Q: What does RPBE//r2SCAN+rVV10 give for a neutral Pb atom on Si's site in clean 2-layer Ge/Si(001)-2×1 (2.36 nm² supercell) (remark: r2SCAN+rVV10 missed its lab check)?
A: The segregation energy from layer 9 to layer 3 (between dimer rows), negative if favorable is -0.45 eV, the ΔE(9→4) between dimer rows, negative when favorable is -0.22 eV, the segregation energy from the ninth to the fourth atomic layer (under a dimer row), negative if favourable is -0.09 eV and the segregation energy to the 6th atomic layer from the 9th (negative = energetically favored) is -0.05 eV.